| crystal | symmetry | system | theory | remark | result |
|---|---|---|---|---|---|
| VW<sub>3</sub>S<sub>7</sub>Te | P3m1 | - | r²SCAN+D3(BJ) | - | DOS within ~0.4 eV of E<sub>F</sub> 0.112 states/eV per atom; spin polarisation near the Fermi level -50.37 %; largest local spin magnetic moment μ<sub>spin</sub> 0.821 μB |
| AlIn<sub>5</sub>P<sub>3</sub>As<sub>3</sub> | P1 | neutral P interstitial (P<sub>i</sub>), simulation box of 24 atoms | PBEsol+D3 | doubtful | net spin magnetic moment per cell 0.330 μB; largest local spin magnetic moment μ<sub>spin</sub> 0.044 μB |
| ScHfNi | Pnma | (001) surface, 7.6 Å film | mBEEF | - | DOS within ~0.2 eV of E<sub>F</sub> 1.054 states/eV per atom |
| ZnCa<sub>2</sub>NAs (100) | P2<sub>1</sub>/m | 12.7 Å thick film | DFT (PBEsol) | - | surface energy per unit area 0.77 J/m² |